- Zr4Ta4Rh in I4/mmm: PET-OMat-S (machine-learned potential) Debye temperature (elastic) 162.7 K
- orthorhombic Zr8Zn2CdInC4 in Imm2: SevenNet-l3i5 (machine-learned potential) Debye temperature (elastic) 353.3 K